{"formula": "cubic Bi₁₂LaSr₁₅Br₄", "sg": "Im3̄m, cubic", "xc": "LDA", "rigidity modulus [GPa]": 12, "Young's modulus (Y) [GPa]": 32}
{"formula": "RbPO3", "sg": "P-421c", "xc": "r2SCAN", "rigidity modulus [GPa]": 14, "Young's modulus (Y) [GPa]": 35}
{"formula": "Cu2Ag2Sn", "sg": "R-3m", "xc": "r2SCAN+rVV10", "rigidity modulus [GPa]": 25, "Young's modulus (Y) [GPa]": 69}
{"formula": "orthorhombic VTiBiO₆", "sg": "P2₁2₁2, orthorhombic", "xc": "r2SCAN", "rigidity modulus [GPa]": 42, "Young's modulus (Y) [GPa]": 111}
{"formula": "Ga2Al3SI9", "sg": "P1", "xc": "r2SCAN", "rigidity modulus [GPa]": 3, "Young's modulus (Y) [GPa]": 8}
{"formula": "cubic HfMg₄N₄", "sg": "P4̄3m, cubic", "xc": "r2SCAN", "rigidity modulus [GPa]": 81, "Young's modulus (Y) [GPa]": 204}
{"formula": "Co2B", "sg": "I4/mcm", "xc": "r2SCAN", "rigidity modulus [GPa]": 134, "Young's modulus (Y) [GPa]": 346}
{"formula": "TbPd2PtB", "sg": "P4mm", "xc": "r2SCAN", "rigidity modulus [GPa]": 50, "Young's modulus (Y) [GPa]": 135}
{"formula": "Lu3Pd7Au2", "sg": "P4/mmm", "xc": "r2SCAN+rVV10", "rigidity modulus [GPa]": 75, "Young's modulus (Y) [GPa]": 193}
{"formula": "trigonal Ni₂CoMn₃", "sg": "P3̄m1, trigonal", "xc": "r2SCAN", "rigidity modulus [GPa]": 109, "Young's modulus (Y) [GPa]": 270}
{"formula": "monoclinic PdTl₂As₂Se₅", "sg": "C2/c, monoclinic", "xc": "r2SCAN+rVV10", "rigidity modulus [GPa]": 9, "Young's modulus (Y) [GPa]": 25}
{"formula": "patronite VS₄", "xc": "r2SCAN", "rigidity modulus [GPa]": 7, "Young's modulus (Y) [GPa]": 18}
{"formula": "orthorhombic GaNa₃P₂", "sg": "Ibam, orthorhombic", "xc": "r2SCAN+rVV10", "rigidity modulus [GPa]": 15, "Young's modulus (Y) [GPa]": 37}
{"formula": "tetragonal ScSiSe", "sg": "P4/nmm, tetragonal", "xc": "PBEsol", "rigidity modulus [GPa]": 60, "Young's modulus (Y) [GPa]": 149}
{"formula": "hexagonal RhLi₄N₂", "sg": "P6₃/mmc, hexagonal", "xc": "r2SCAN", "rigidity modulus [GPa]": 52, "Young's modulus (Y) [GPa]": 126}
{"formula": "tetragonal Rh₂Te", "sg": "I4/mmm, tetragonal", "xc": "r2SCAN", "rigidity modulus [GPa]": 53, "Young's modulus (Y) [GPa]": 144}
{"formula": "tetragonal HfScN₂", "sg": "P4/nmm, tetragonal", "xc": "r2SCAN", "rigidity modulus [GPa]": 185, "Young's modulus (Y) [GPa]": 444}
{"formula": "rhombohedral NbHf₆N₇", "sg": "R3m, rhombohedral", "xc": "r2SCAN", "rigidity modulus [GPa]": 183, "Young's modulus (Y) [GPa]": 450}
{"formula": "tetragonal Tc₃W", "sg": "P4₂/mmc, tetragonal", "xc": "r2SCAN", "rigidity modulus [GPa]": 97, "Young's modulus (Y) [GPa]": 264}
{"formula": "MgBeSe2", "sg": "Pna21", "xc": "r2SCAN+rVV10", "rigidity modulus [GPa]": 29, "Young's modulus (Y) [GPa]": 76}
{"formula": "tetragonal BeRuSi", "sg": "I4mm, tetragonal", "xc": "r2SCAN", "rigidity modulus [GPa]": 183, "Young's modulus (Y) [GPa]": 434}
{"formula": "tetragonal TiHf₂O₆", "sg": "P4₂/mnm, tetragonal", "xc": "r2SCAN", "rigidity modulus [GPa]": 112, "Young's modulus (Y) [GPa]": 289}
{"formula": "orthorhombic Al₃BeCo", "sg": "Cmcm, orthorhombic", "xc": "r2SCAN", "rigidity modulus [GPa]": 92, "Young's modulus (Y) [GPa]": 221}
{"formula": "K2HgCdSb2", "sg": "P-6m2", "xc": "r2SCAN+rVV10", "rigidity modulus [GPa]": 17, "Young's modulus (Y) [GPa]": 42}
{"formula": "TlPb6MnFeSi6O21", "sg": "R-3", "xc": "r2SCAN", "rigidity modulus [GPa]": 31, "Young's modulus (Y) [GPa]": 78}
{"formula": "hexagonal GaTi₂B", "sg": "P6₃/mmc, hexagonal", "xc": "PBEsol", "rigidity modulus [GPa]": 74, "Young's modulus (Y) [GPa]": 185}
{"formula": "rhombohedral Sn₂TiHfO₆", "sg": "R3, rhombohedral", "xc": "r2SCAN", "rigidity modulus [GPa]": 22, "Young's modulus (Y) [GPa]": 54}
{"formula": "orthorhombic IrLaO₃", "sg": "Pnma, orthorhombic", "xc": "r2SCAN", "rigidity modulus [GPa]": 55, "Young's modulus (Y) [GPa]": 150}
{"formula": "Ti5Si3B", "sg": "P63/mcm", "xc": "r2SCAN", "rigidity modulus [GPa]": 121, "Young's modulus (Y) [GPa]": 291}
{"formula": "RuW2Te4", "sg": "P-1", "xc": "r2SCAN+rVV10", "rigidity modulus [GPa]": 28, "Young's modulus (Y) [GPa]": 72}
{"formula": "rhombohedral Sr₃BaCs₄As₄O₁₂", "sg": "R3, rhombohedral", "xc": "r2SCAN", "rigidity modulus [GPa]": 11, "Young's modulus (Y) [GPa]": 30}
{"formula": "hexagonal BiSn₂Rh₃", "sg": "P6̄2m, hexagonal", "xc": "r2SCAN", "rigidity modulus [GPa]": 45, "Young's modulus (Y) [GPa]": 120}